{"compound": "Fe8Co7Ni", "space_group": "P4/mmm", "system": "-1% biaxial strain in the (001) plane", "method": "EAM (force field)", "V/N [Å^3/atom]": 11.3}
{"compound": "ordered MoS0.5Se1.5", "system": "2D form, -0.75% in-plane biaxial strain", "method": "Stillinger-Weber (force field)", "strain energy per atom [meV per atom]": 1.439, "avg. in-plane σ2D (tension > 0) [N/m]": -1.017}
{"compound": "low clinoenstatite MgSiO3", "method": "PBEsol", "remark": "doubtful", "reciprocal of the direction-averaged inverse hole effective mass [m_0]": 5.778}
{"compound": "SiC", "space_group": "P-6m2", "method": "PBEsol", "remark": "doubtful: it includes the strain energy of another functional's geometry", "formation energy from the elements [eV/atom]": 0.97, "measured": "SiC (cubic, beta, F-43m): formation enthalpy -65.3 kJ/mol (298.15 K)"}